La2RuZn16 (R3m) by DFT-r2SCAN => average interband ε₂ between 800 and 2500 nm 58
InAgZr (P6_3/mmc) by DFT-r2SCAN => plasma frequency 4.41 eV, vF,rms 4.54 ×10⁵ m/s, interconnect figure of merit ρλ 12.1 ×10⁻¹⁶ Ω m², minimum unscreened plasma frequency 2.74 eV, maximum plasma frequency 6.58 eV, product of bulk resistivity and mean free path (ρ0λ) along the optimal axis 5.47 ×10⁻¹⁶ Ω m²
Ni4YSb2 (P4_2/mnm) by DFT-r2SCAN => Y 4d PDOS at EF (states/eV/Y atom) 0.49, Ni 3d PDOS at EF (states/eV/Ni atom) 0.79, Sb 5s PDOS at EF (states/eV/Sb atom) 0.021, Sb 5p PDOS at EF (states/eV/Sb atom) 0.32
LuFe4Cm3O12 (Pm) by r2SCAN+U => spin splitting between the valence band edges 0.07 eV, energy of the other spin channel's band edge above the conduction band minimum 0.00 eV
jadeite (AlNaSi2O6) by DFT-r2SCAN => electron effective mass along the b axis 0.44 m0, effective electron mass at 35° to the c direction 0.45 m0, me* at 35° from the (100) plane normal 0.45 m0
malayaite (SnCaSiO5) by DFT-r2SCAN => electron effective mass mn* (density of states) 0.44 m0, effective density of states for electrons at T = 300 K 7.4e+18 per cm³, CB1–CB2 separation 2.56 eV, mh* 3.0 m0, hole DOS mass mdh 6.8 m0, 300 K effective density of valence-band states NV 4.4e+20 per cm³
V2In3F9 (R-3c) by r2SCAN+U => enthalpy of formation -2.53 eV per atom
LaPt2In3 (P6/mmm) by DFT-r2SCAN => La 5d PDOS at EF (states/eV/La atom) 0.68, La 4f PDOS at EF (states/eV/La atom) 0.085, Pt 5d PDOS at EF (states/eV/Pt atom) 0.25, In 5s PDOS at EF (states/eV/In atom) 0.035, In 5p PDOS at EF (states/eV/In atom) 0.33